Computed values

With HSE06 with spin–orbit coupling, we obtain for n-type conduction in monoclinic As4Ba2CaIn2 (C2/m, no. 12) a Seebeck coefficient S at room temperature and doping concentration 1e+18 cm⁻³ of -371 μV/K, a Seebeck coefficient S at room temperature and doping concentration 1e+19 cm⁻³ of -186 μV/K, a Seebeck coefficient S at room temperature and doping concentration 1e+20 cm⁻³ of -84 μV/K and a Seebeck coefficient S at room temperature and doping concentration 1e+21 cm⁻³ of -13 μV/K. With HSE06 with spin–orbit coupling, we obtain for n-type conduction in tetragonal As4CdSn2Zn (I-4, no. 82) a Seebeck coefficient S at room temperature and doping concentration 1e+18 cm⁻³ of -108 μV/K and a Seebeck coefficient S at room temperature and doping concentration 1e+19 cm⁻³ of -37 μV/K. Calculations on mobile holes (h⁺) in rhombohedral As2Cu3K3 (R-3m, no. 166) with r2SCAN with spin–orbit coupling (remark: The undoped crystal's own electrons and holes change the coefficient by 10 μV/K or more up to 10¹⁸ per cm³ at 900 K, and the second set's often at heavier doping and lower temperature too. Those values hang on the gap, and on giving electrons and holes the same relaxation time. r2SCAN usually makes a gap too narrow. HSE06 gives these bands a gap of 2.04 eV) yield a Seebeck coefficient S at room temperature and doping concentration 1e+18 cm⁻³ of 576 μV/K, a Seebeck coefficient S at room temperature and doping concentration 1e+19 cm⁻³ of 382 μV/K, a Seebeck coefficient S at room temperature and doping concentration 1e+20 cm⁻³ of 213 μV/K and a Seebeck coefficient S at room temperature and doping concentration 1e+21 cm⁻³ of 112 μV/K. With r2SCAN with spin–orbit coupling, we obtain for mobile holes (h⁺) in cubic AuBa2LaO6 (Fm-3m, no. 225) a Seebeck coefficient S at room temperature and doping concentration 1e+18 cm⁻³ of 714 μV/K, a Seebeck coefficient S at room temperature and doping concentration 1e+19 cm⁻³ of 516 μV/K, a Seebeck coefficient S at room temperature and doping concentration 1e+20 cm⁻³ of 319 μV/K and a Seebeck coefficient S at room temperature and doping concentration 1e+21 cm⁻³ of 136 μV/K. Calculations on mobile holes (h⁺) in tugtupite (AlBeClNa4O12Si4) with HSE06 with spin–orbit coupling (remark: The holes are so heavy that they may hop rather than move in bands, which the calculation assumes) yield a Seebeck coefficient S at room temperature and doping concentration 1e+18 cm⁻³ of 785 μV/K, a Seebeck coefficient S at room temperature and doping concentration 1e+19 cm⁻³ of 586 μV/K, a Seebeck coefficient S at room temperature and doping concentration 1e+20 cm⁻³ of 388 μV/K and a Seebeck coefficient S at room temperature and doping concentration 1e+21 cm⁻³ of 186 μV/K. With HSE06 with spin–orbit coupling, we obtain for holes in Y2SnSe4 (C2/m) a Seebeck coefficient S at room temperature and doping concentration 1e+18 cm⁻³ of 416 μV/K, a Seebeck coefficient S at room temperature and doping concentration 1e+19 cm⁻³ of 225 μV/K and a Seebeck coefficient S at room temperature and doping concentration 1e+20 cm⁻³ of 78 μV/K. With HSE06, we obtain for n-type conduction in rhombohedral CsPrS2 (R-3m, no. 166) a Seebeck coefficient S at room temperature and doping concentration 1e+18 cm⁻³ of -519 μV/K, a Seebeck coefficient S at room temperature and doping concentration 1e+19 cm⁻³ of -322 μV/K, a Seebeck coefficient S at room temperature and doping concentration 1e+20 cm⁻³ of -143 μV/K and a Seebeck coefficient S at room temperature and doping concentration 1e+21 cm⁻³ of -38 μV/K. With HSE06 with spin–orbit coupling, we obtain for holes in SrAgSeF (P4/nmm) a Seebeck coefficient S at room temperature and doping concentration 1e+18 cm⁻³ of 531 μV/K, a Seebeck coefficient S at room temperature and doping concentration 1e+19 cm⁻³ of 334 μV/K, a Seebeck coefficient S at room temperature and doping concentration 1e+20 cm⁻³ of 153 μV/K and a Seebeck coefficient S at room temperature and doping concentration 1e+21 cm⁻³ of 63 μV/K. With r2SCAN with spin–orbit coupling, we obtain for n-type conduction in fergusonite lanthanum niobate a Seebeck coefficient S at room temperature and doping concentration 1e+18 cm⁻³ of -663 μV/K, a Seebeck coefficient S at room temperature and doping concentration 1e+19 cm⁻³ of -465 μV/K, a Seebeck coefficient S at room temperature and doping concentration 1e+20 cm⁻³ of -272 μV/K and a Seebeck coefficient S at room temperature and doping concentration 1e+21 cm⁻³ of -112 μV/K. With HSE06 with spin–orbit coupling, we obtain for n-type conduction in rhombohedral scandium chloride (R-3, no. 148) a Seebeck coefficient S at room temperature and doping concentration 1e+18 cm⁻³ of -800 μV/K, a Seebeck coefficient S at room temperature and doping concentration 1e+19 cm⁻³ of -601 μV/K, a Seebeck coefficient S at room temperature and doping concentration 1e+20 cm⁻³ of -403 μV/K and a Seebeck coefficient S at room temperature and doping concentration 1e+21 cm⁻³ of -204 μV/K. With r2SCAN with spin–orbit coupling, we obtain for n-type conduction in monoclinic BaSb2 (P21/m, no. 11) (remark: The undoped crystal's own electrons and holes change the coefficient by 10 μV/K or more up to 10²⁰ per cm³ at 300 K, up to 10²⁰ at 600 K and up to 10²¹ at 900 K, and the second set's often at heavier doping and lower temperature too. Those values hang on the overlap, and on giving electrons and holes the same relaxation time. r2SCAN can close a real gap. HSE06 gives these bands no gap) a Seebeck coefficient S at room temperature and doping concentration 1e+18 cm⁻³ of -24 μV/K, a Seebeck coefficient S at room temperature and doping concentration 1e+19 cm⁻³ of -28 μV/K, a Seebeck coefficient S at room temperature and doping concentration 1e+20 cm⁻³ of -53 μV/K and a Seebeck coefficient S at room temperature and doping concentration 1e+21 cm⁻³ of -45 μV/K. With r2SCAN with spin–orbit coupling, we obtain for mobile holes (h⁺) in orthorhombic strontium hydroxide (Pnma, no. 62) a Seebeck coefficient S at room temperature and doping concentration 1e+18 cm⁻³ of 717 μV/K, a Seebeck coefficient S at room temperature and doping concentration 1e+19 cm⁻³ of 518 μV/K, a Seebeck coefficient S at room temperature and doping concentration 1e+20 cm⁻³ of 320 μV/K and a Seebeck coefficient S at room temperature and doping concentration 1e+21 cm⁻³ of 129 μV/K. With HSE06 with spin–orbit coupling, we obtain for mobile holes (h⁺) in cubic calcium fluoride (Fm-3m, no. 225) a Seebeck coefficient S at room temperature and doping concentration 1e+18 cm⁻³ of 748 μV/K, a Seebeck coefficient S at room temperature and doping concentration 1e+19 cm⁻³ of 550 μV/K, a Seebeck coefficient S at room temperature and doping concentration 1e+20 cm⁻³ of 354 μV/K and a Seebeck coefficient S at room temperature and doping concentration 1e+21 cm⁻³ of 170 μV/K. With r2SCAN with spin–orbit coupling, we obtain for n-type conduction in wurtzite-stannite Ag2GeS4Zn a Seebeck coefficient S at room temperature and doping concentration 1e+18 cm⁻³ of -285 μV/K, a Seebeck coefficient S at room temperature and doping concentration 1e+19 cm⁻³ of -116 μV/K and a Seebeck coefficient S at room temperature and doping concentration 1e+20 cm⁻³ of -32 μV/K. Calculations on mobile holes (h⁺) in monoclinic Se6TeTi2 (C2/m, no. 12) with HSE06 with spin–orbit coupling yield a Seebeck coefficient S at room temperature and doping concentration 1e+18 cm⁻³ of 429 μV/K, a Seebeck coefficient S at room temperature and doping concentration 1e+19 cm⁻³ of 237 μV/K, a Seebeck coefficient S at room temperature and doping concentration 1e+20 cm⁻³ of 84 μV/K and a Seebeck coefficient S at room temperature and doping concentration 1e+21 cm⁻³ of 31 μV/K. With HSE06 with spin–orbit coupling, we obtain for mobile holes (h⁺) in rhombohedral MoO6Te (R-3, no. 148) a Seebeck coefficient S at room temperature and doping concentration 1e+18 cm⁻³ of 742 μV/K, a Seebeck coefficient S at room temperature and doping concentration 1e+19 cm⁻³ of 544 μV/K, a Seebeck coefficient S at room temperature and doping concentration 1e+20 cm⁻³ of 346 μV/K and a Seebeck coefficient S at room temperature and doping concentration 1e+21 cm⁻³ of 151 μV/K. Calculations on electrons in MnAlSi (Pnma) with r2SCAN with spin–orbit coupling (remark: The undoped crystal's own electrons and holes change the coefficient by 10 μV/K or more up to 10¹⁸ per cm³ at 600 K and up to 10¹⁹ at 900 K, and the second set's often at heavier doping and lower temperature too. Those values hang on the gap, and on giving electrons and holes the same relaxation time) yield a Seebeck coefficient S at room temperature and doping concentration 1e+18 cm⁻³ of -678 μV/K, a Seebeck coefficient S at room temperature and doping concentration 1e+19 cm⁻³ of -481 μV/K, a Seebeck coefficient S at room temperature and doping concentration 1e+20 cm⁻³ of -290 μV/K and a Seebeck coefficient S at room temperature and doping concentration 1e+21 cm⁻³ of -128 μV/K. With HSE06 with spin–orbit coupling, we obtain for mobile holes (h⁺) in hashemite (barium chromate) a Seebeck coefficient S at room temperature and doping concentration 1e+18 cm⁻³ of 731 μV/K, a Seebeck coefficient S at room temperature and doping concentration 1e+19 cm⁻³ of 533 μV/K, a Seebeck coefficient S at room temperature and doping concentration 1e+20 cm⁻³ of 335 μV/K and a Seebeck coefficient S at room temperature and doping concentration 1e+21 cm⁻³ of 142 μV/K. Calculations on n-type conduction in K2NiF4-type dicalcium silicate with HSE06 with spin–orbit coupling yield a Seebeck coefficient S at room temperature and doping concentration 1e+18 cm⁻³ of -429 μV/K, a Seebeck coefficient S at room temperature and doping concentration 1e+19 cm⁻³ of -236 μV/K and a Seebeck coefficient S at room temperature and doping concentration 1e+20 cm⁻³ of -81 μV/K. Calculations on mobile holes (h⁺) in rhombohedral Mg3MoO6 (R-3, no. 148) with HSE06 with spin–orbit coupling (remark: The holes are so heavy that they may hop rather than move in bands, which the calculation assumes) yield a Seebeck coefficient S at room temperature and doping concentration 1e+18 cm⁻³ of 775 μV/K, a Seebeck coefficient S at room temperature and doping concentration 1e+19 cm⁻³ of 577 μV/K, a Seebeck coefficient S at room temperature and doping concentration 1e+20 cm⁻³ of 378 μV/K and a Seebeck coefficient S at room temperature and doping concentration 1e+21 cm⁻³ of 177 μV/K. With HSE06 with spin–orbit coupling, we obtain for mobile holes (h⁺) in monoclinic Ag2B2SSe3 (C2, no. 5) a Seebeck coefficient S at room temperature and doping concentration 1e+18 cm⁻³ of 498 μV/K, a Seebeck coefficient S at room temperature and doping concentration 1e+19 cm⁻³ of 315 μV/K, a Seebeck coefficient S at room temperature and doping concentration 1e+20 cm⁻³ of 191 μV/K and a Seebeck coefficient S at room temperature and doping concentration 1e+21 cm⁻³ of 91 μV/K. With HSE06 with spin–orbit coupling, we obtain for electrons in Li3B7O12 (P-1) a Seebeck coefficient S at room temperature and doping concentration 1e+18 cm⁻³ of -454 μV/K, a Seebeck coefficient S at room temperature and doping concentration 1e+19 cm⁻³ of -260 μV/K, a Seebeck coefficient S at room temperature and doping concentration 1e+20 cm⁻³ of -96 μV/K and a Seebeck coefficient S at room temperature and doping concentration 1e+21 cm⁻³ of -22 μV/K. With HSE06 with spin–orbit coupling, we obtain for mobile holes (h⁺) in rhombohedral cesium metaborate (R-3c, no. 167) (remark: The holes are so heavy that they may hop rather than move in bands, which the calculation assumes) a Seebeck coefficient S at room temperature and doping concentration 1e+18 cm⁻³ of 760 μV/K, a Seebeck coefficient S at room temperature and doping concentration 1e+19 cm⁻³ of 562 μV/K, a Seebeck coefficient S at room temperature and doping concentration 1e+20 cm⁻³ of 363 μV/K and a Seebeck coefficient S at room temperature and doping concentration 1e+21 cm⁻³ of 164 μV/K. With HSE06 with spin–orbit coupling, we obtain for holes in VAs2 (C2/m) a Seebeck coefficient S at room temperature and doping concentration 1e+18 cm⁻³ of -22 μV/K, a Seebeck coefficient S at room temperature and doping concentration 1e+19 cm⁻³ of -22 μV/K, a Seebeck coefficient S at room temperature and doping concentration 1e+20 cm⁻³ of -12 μV/K and a Seebeck coefficient S at room temperature and doping concentration 1e+21 cm⁻³ of 35 μV/K. Calculations on mobile holes (h⁺) in monoclinic Ba2Ni3O8 (C2/m, no. 12) with r2SCAN+U with spin–orbit coupling (remark: The undoped crystal's own electrons and holes change the coefficient by 10 μV/K or more up to 10¹⁸ per cm³ at 600 K and up to 10¹⁹ at 900 K, and the second set's often at heavier doping and lower temperature too. Those values hang on the gap, and on giving electrons and holes the same relaxation time. HSE06 gives these bands a gap of 2.23 eV) yield a Seebeck coefficient S at room temperature and doping concentration 1e+18 cm⁻³ of 704 μV/K, a Seebeck coefficient S at room temperature and doping concentration 1e+19 cm⁻³ of 506 μV/K, a Seebeck coefficient S at room temperature and doping concentration 1e+20 cm⁻³ of 308 μV/K and a Seebeck coefficient S at room temperature and doping concentration 1e+21 cm⁻³ of 118 μV/K. With HSE06 with spin–orbit coupling, we obtain for mobile holes (h⁺) in monoclinic ClHg2O (C2/c, no. 15) a Seebeck coefficient S at room temperature and doping concentration 1e+18 cm⁻³ of 588 μV/K, a Seebeck coefficient S at room temperature and doping concentration 1e+19 cm⁻³ of 391 μV/K, a Seebeck coefficient S at room temperature and doping concentration 1e+20 cm⁻³ of 208 μV/K and a Seebeck coefficient S at room temperature and doping concentration 1e+21 cm⁻³ of 75 μV/K. With r2SCAN with spin–orbit coupling, we obtain for n-type conduction in rhombohedral F6InSc (R-3, no. 148) a Seebeck coefficient S at room temperature and doping concentration 1e+18 cm⁻³ of -448 μV/K, a Seebeck coefficient S at room temperature and doping concentration 1e+19 cm⁻³ of -254 μV/K, a Seebeck coefficient S at room temperature and doping concentration 1e+20 cm⁻³ of -93 μV/K and a Seebeck coefficient S at room temperature and doping concentration 1e+21 cm⁻³ of -56 μV/K. With HSE06 with spin–orbit coupling, we obtain for n-type conduction in orthorhombic BiInS4Zn (Imma, no. 74) a Seebeck coefficient S at room temperature and doping concentration 1e+18 cm⁻³ of -316 μV/K, a Seebeck coefficient S at room temperature and doping concentration 1e+19 cm⁻³ of -137 μV/K and a Seebeck coefficient S at room temperature and doping concentration 1e+20 cm⁻³ of -47 μV/K. Calculations on mobile holes (h⁺) in orthorhombic strontium cerate with r2SCAN with spin–orbit coupling yield a Seebeck coefficient S at room temperature and doping concentration 1e+18 cm⁻³ of 666 μV/K, a Seebeck coefficient S at room temperature and doping concentration 1e+19 cm⁻³ of 469 μV/K, a Seebeck coefficient S at room temperature and doping concentration 1e+20 cm⁻³ of 283 μV/K and a Seebeck coefficient S at room temperature and doping concentration 1e+21 cm⁻³ of 131 μV/K. Calculations on mobile holes (h⁺) in orthorhombic Cs2Se3 (Cmc21, no. 36) with r2SCAN with spin–orbit coupling (remark: The undoped crystal's own electrons and holes change the coefficient by 10 μV/K or more up to 10¹⁹ per cm³ at 900 K, and the second set's often at heavier doping and lower temperature too. Those values, of which some even have their sign reversed, hang on the gap, and on giving electrons and holes the same relaxation time. r2SCAN usually makes a gap too narrow. HSE06 gives these bands a gap of 1.63 eV) yield a Seebeck coefficient S at room temperature and doping concentration 1e+18 cm⁻³ of 668 μV/K, a Seebeck coefficient S at room temperature and doping concentration 1e+19 cm⁻³ of 470 μV/K, a Seebeck coefficient S at room temperature and doping concentration 1e+20 cm⁻³ of 275 μV/K and a Seebeck coefficient S at room temperature and doping concentration 1e+21 cm⁻³ of 100 μV/K. With r2SCAN with spin–orbit coupling, we obtain for holes in SrZrV2O8 (P-3m1) a Seebeck coefficient S at room temperature and doping concentration 1e+18 cm⁻³ of 634 μV/K, a Seebeck coefficient S at room temperature and doping concentration 1e+19 cm⁻³ of 436 μV/K, a Seebeck coefficient S at room temperature and doping concentration 1e+20 cm⁻³ of 238 μV/K and a Seebeck coefficient S at room temperature and doping concentration 1e+21 cm⁻³ of 79 μV/K. With r2SCAN with spin–orbit coupling, we obtain for mobile holes (h⁺) in monoclinic lithium tetrachloroaluminate (P21/c, no. 14) (remark: The holes are so heavy that they may hop rather than move in bands, which the calculation assumes) a Seebeck coefficient S at room temperature and doping concentration 1e+18 cm⁻³ of 778 μV/K, a Seebeck coefficient S at room temperature and doping concentration 1e+19 cm⁻³ of 580 μV/K, a Seebeck coefficient S at room temperature and doping concentration 1e+20 cm⁻³ of 382 μV/K and a Seebeck coefficient S at room temperature and doping concentration 1e+21 cm⁻³ of 184 μV/K.